amorphous Si3N4 with 4.3 NH2 and 4.3 NH per nm², reaction NH2* + Si(nBu)(OH)3 → C4H11O3Si* + NH3 (Si(nBu)(OH)3 = butyltrihydroxysilane), 1.16 nm² cell
functional: r²SCAN+rVV10
remark: one patch of a glass that a learned potential made; the slab has a lower form
Bader charge of the reacting Si atom at the transition state: 3.21 e
Bader charge of the reacting N atom at the transition state: -1.43 e
Bader charge of the reacting O atom at the transition state: -1.58 e
Bader charge of the reacting H atom at the transition state: 0.52 e

(101)-oriented α-cristobalite SiO2 with 4.9 single surface silanol groups per square nanometer, etch step (*NH)2(*O)SiF + H2O(g) → (*NH)2SiF(OH) + *OH (H2O breaking the Si-O back bond; NH in place of two of the site's O neighbours), 1.63 nm² cell
functional: r²SCAN+rVV10
remark: charges from the smooth valence density
Bader charge of the reacting Si atom at the transition state: 3.18 e
Bader charge of the reacting H atom at the transition state: 0.66 e